Computed values

With SevenNet-l3i5 (machine-learned potential), we obtain for MnCoPtAl (F-43m) a modulus of rigidity (Hill average) of 23.38 GPa, a Hill-averaged Young's modulus of 67.12 GPa, an elastic constant C11 of 178.7 GPa, an elastic constant C12 of 170.1 GPa, an elastic constant C44 of 58.79 GPa and a Hill-averaged Poisson ratio of 0.435.

Calculations on HfPd7 (Fm-3m) with DFT (PBEsol) yield an electronic DOS in a window of about ±0.2 eV centered on the Fermi energy of 0.902 states/eV per atom.

With hybrid DFT (HSE06), we obtain for B2 MnPd (Pm-3m) (+1.2% biaxial strain in the (001) plane) (remark: not the ground state) a computed band gap E_g of 0.0 eV. Measurements on unstrained MnPd (P4/mmm) find a band gap of 0 eV (metallic, no gap).

With PBEsol+SOC, we obtain for ferric sulfide (R-3) a magnetization M of 0.4 Bohr magnetons per atom.

Calculations on BaTeSe2 (P4mm) with PET-OMat-S (machine-learned potential) yield a B_0 of 37 GPa.

With SevenNet-0 (machine-learned potential), we obtain for Zr6CSb (R-3) a modulus of rigidity (Hill average) of 9.91 GPa, a Hill-averaged Young's modulus of 28.50 GPa, an elastic constant C11 of 99.15 GPa, an elastic constant C12 of 70.36 GPa, an elastic constant C13 of 60.81 GPa and an elastic constant C33 of 103.3 GPa.

Calculations on NiCo6Ge (P-6m2) with DFT (r2SCAN) yield an electronic DOS in a window of about ±0.2 eV centered on the Fermi energy of 0.793 states/eV per atom, a spin polarization P close to the Fermi level of -60.29 % and a maximum atom-resolved spin moment of 1.823 μ_B.

Calculations on MoNi5 (P-62m) (at 20 GPa) with LDA (VWN) yield an electronic DOS in a window of about ±0.2 eV centered on the Fermi energy of 1.058 states/eV per atom.

With DFT (LDA), we obtain for CuCrO2 (P63/mmc) (+1.5% biaxial strain in the (0001) plane, other dimensions held) a computed band gap E_g of 0.8 eV. As measured, unstrained CuCrO2 (R-3m) has a band gap of 3.2 eV.

With DFT (r2SCAN), we obtain for InAlPBi (P3m1) a B_0 of 51 GPa.

Calculations on KHgN3O6 (R3) with DFT (r2SCAN) yield a heat of formation of -0.5 eV per atom.

Calculations on C4H5N3O2 (P1) (at 4.5 GPa) with HSE06+D3(BJ) yield a frequency of the lowest Γ-point optical mode (negative values denote imaginary frequencies) of 110.5 1/cm.

With BEEF-vdW, we obtain for Sr2AsCl (R-3m) (remark: without LO-TO splitting) a top zone-centre optical mode of 163 1/cm.

Calculations on Co5Al (P-62m) with DFT (r2SCAN) (remark: doubtful) yield an average volume per atom of 11 Å3/atom.

Calculations on RhCu5 (P4/mmm) with LAK (remark: doubtful: it includes the strain energy of another functional's geometry) yield a heat of formation of 0.1 eV per atom.

Calculations on Sr2Si3 (Cmcm) (-1.2% biaxial strain in the (001) plane) with DFT (r2SCAN) yield an energy difference ΔE with respect to the unstrained lattice of 2.130 meV per atom and an average of the two in-plane principal stresses (tension taken as positive) of -0.979 GPa.